DFT results

compound  case  method  remark  result
Co(0001) (clean surface)  reaction [C2H3O2]* + MoCl5 → Cl* + [C2H3O2]MoCl4* at a full inhibitor layer of acetic acid (bound by AcOH → C2H3O2* + ½ H2; 6.8 per nm²), lateral cell area: 1.47 nm²  r²SCAN+rVV10  an unconfirmed saddle  reacting Mo-O distance at the transition state 2.26 Å; reacting Mo-Cl distance at the transition state 2.45 Å; reacting Cl-Co distance at the transition state 2.98 Å
bare Mo(110)  reaction MoO2Cl2 → MoOCl2* + O* at a full inhibitor layer of trichloro(propyl)silane (bound by Si(nPr)Cl3 → SiC3H7* + 3 Cl*; 2.0 per nm²), 1.54 nm² cell  r²SCAN+rVV10  the inhibitors move aside, over an unknown barrier  shorter of the two Mo-O distances involved in the reaction at the transition state 2.01 Å; TS Mo···O distance, longer reacting contact 2.74 Å
non-crystalline Al₂O₃ with 7.2 surface OH groups per square nanometer  reaction [C2H5O]* + Mo(PhEt)2 → [C2H5O]Mo(PhEt)* + PhEt (Mo(PhEt)2 = bis(ethylbenzene)molybdenum) at a full inhibitor layer of ethanol (bound by EtOH + OH* → C2H5O* + H2O; 5.4 per nm²), lateral cell area: 1.11 nm²  r²SCAN+rVV10  an unconfirmed saddle; one patch of a glass that a learned potential made; the slab has a lower form  reacting Mo-O distance at the transition state 2.47 Å; shortest reacting Mo–C distance at the TS (of 6) 2.24 Å; longest reacting Mo–C distance at the TS (of 6) 2.83 Å
a-Si₃N₄ slab terminated by NH₂ (4.3 nm⁻²) and NH (4.3 nm⁻²)  reaction [C5HF6O2]* + MoO2Cl2 → Cl* + [C5HF6O2]MoO2Cl at a full inhibitor layer of hexafluoroacetylacetone (enol) (bound by Hhfac + NH2* → C5HO2F6* + NH3; 1.7 per nm²), lateral cell area: 1.16 nm²  r²SCAN+rVV10  one patch of a glass that a learned potential made; the slab has a lower form  reacting Mo-O distance at the transition state 2.54 Å; reacting Cl-Si distance at the transition state 3.22 Å; reacting Mo-Cl distance at the transition state 2.42 Å; reacting O-Si distance at the transition state 3.00 Å
wurtzite-type CoO(0001) surface with a bridging OH coverage of 5.7 nm⁻² (model of the native oxide of Co)  reaction MoCl5 → MoCl4* + Cl* at a full inhibitor layer of acetylacetone (enol) (bound by Hacac + OH* → C5H7O2* + H2O; 2.8 per nm²), less one molecule per cell,, lateral cell area: 1.40 nm²  r²SCAN+rVV10  -  reacting Mo-O distance at the transition state 1.68 Å; reacting Cl-Co distance at the transition state 2.52 Å; reacting Mo-Cl distance at the transition state 3.07 Å
non-crystalline SiO₂ with 4.1 surface OH groups per square nanometer  reaction [C2H5O]* + MoF6 → F* + [C2H5O]MoF5 at a full inhibitor layer of ethanol (bound by EtOH + OH* → C2H5O* + H2O; 3.4 per nm²), less one molecule per cell,, lateral cell area: 1.45 nm²  r²SCAN+rVV10  one patch of a glass that a learned potential made; the slab has a lower form  reacting Mo-O distance at the transition state 2.12 Å; reacting F-Si distance at the transition state 1.95 Å; reacting Mo-F distance at the transition state 2.05 Å; reacting O-Si distance at the transition state 1.82 Å
W(110) (clean surface)  reaction MoOF4 → MoF4* + O* at a full inhibitor layer of aniline (bound by aniline → C6H6N* + ½ H2; 2.0 per nm²), lateral cell area: 1.48 nm²  r²SCAN+rVV10  -  reacting Mo-O distance at the transition state 2.27 Å; reacting Mo-W distance at the transition state 2.53 Å; reacting O-W distance at the transition state 2.04 Å
clean TiN(100)  reaction [C4H7O]* + Mo(NtBu)2(NMe2)2 → NMe2* + [C4H7O]Mo(NtBu)2(NMe2)* (Mo(NtBu)2(NMe2)2 = bis(tert-butylimido)bis(dimethylamido)molybdenum) at a full inhibitor layer of butanal (bound by butanal → C4H7O* + ½ H2; 5.6 per nm²), less one molecule per cell,, lateral cell area: 1.78 nm²  r²SCAN+rVV10  an unconfirmed saddle  reacting Mo-O distance at the transition state 3.09 Å; reacting N-Ti distance at the transition state 2.43 Å; reacting Mo-N distance at the transition state 2.56 Å
non-crystalline TiO₂ with 4.1 surface OH groups per square nanometer  reaction MoCl5 → MoCl4* + Cl* at a full inhibitor layer of aniline (bound by aniline + OH* → C6H6N* + H2O; 2.7 per nm²), lateral cell area: 1.46 nm²  r²SCAN+rVV10  one patch of a glass that a learned potential made  reacting Mo-O distance at the transition state 1.88 Å; reacting Cl-Ti distance at the transition state 2.28 Å; reacting Mo-Cl distance at the transition state 3.33 Å; reacting O-Ti distance at the transition state 2.11 Å
a-Si₂N₂O with NH₂, OH and NH surface densities of 1.7, 3.4 and 3.4 nm⁻²  reaction O-H* + MoO2Cl2 → O-MoO2Cl* + HCl at a full inhibitor layer of (dimethylamino)trimethylsilane (bound by SiMe3(NMe2) + H* → SiC3H9* + C2H7N; 2.5 per nm²), less one molecule per cell,, lateral cell area: 1.18 nm²  r²SCAN+rVV10  one patch of a glass that a learned potential made; the slab has a lower form  reacting Mo-O distance at the transition state 2.11 Å; reacting O-H distance at the transition state 1.22 Å; reacting Mo-Cl distance at the transition state 2.42 Å; reacting H-Cl distance at the transition state 2.66 Å; reacting H-N distance at the transition state 1.33 Å
non-crystalline Ta₂O₅ with 4.7 surface OH groups per square nanometer  reaction [C2H3O2]* + MoCl5 → Cl* + [C2H3O2]MoCl4* at a full inhibitor layer of acetic acid (bound by AcOH + OH* → C2H3O2* + H2O; 3.9 per nm²), less one molecule per cell,, lateral cell area: 1.27 nm²  r²SCAN+rVV10  an unconfirmed saddle; one patch of a glass that a learned potential made; other bonds change too; the slab has a lower form  reacting Mo-O distance at the transition state 2.67 Å; reacting Cl-Ta distance at the transition state 3.98 Å; reacting Mo-Cl distance at the transition state 2.22 Å; reacting O-Ta distance at the transition state 2.19 Å
non-crystalline HfO₂ with 6.7 surface OH groups per square nanometer  reaction MoCl5 → MoCl4* + Cl* at a full inhibitor layer of (dimethylamino)trimethylsilane (bound by SiMe3(NMe2) + H* → SiC3H9* + C2H7N; 2.5 per nm²), less one molecule per cell,, lateral cell area: 1.19 nm²  r²SCAN+rVV10  one patch of a glass that a learned potential made  reacting Mo-O distance at the transition state 2.07 Å; reacting Cl-Hf distance at the transition state 2.57 Å; reacting Mo-Cl distance at the transition state 3.69 Å